Calculated properties

We ran r2SCAN+rVV10 on a substrate-free ZrO2 film 5 cation layers thick, cut parallel to the (101) plane of the tetragonal P42/nmc crystal (indexed with a = 3.6 Å, b = 3.6 Å, c = 5.2 Å, clean slab biaxially strained by +3%) (remark: not checked against measurements) and found that its in-plane stress along the cell's 7.41 Å edge (of the equally strained bulk crystal, positive if tensile) is 8.30 GPa, its in-plane stress perpendicular to the cell's 7.41 Å edge (of the equally strained bulk crystal, positive if tensile) is 3.92 GPa and its in-plane shear stress magnitude along the cell's 7.41 Å edge (of the equally strained bulk crystal) is 0.01 GPa.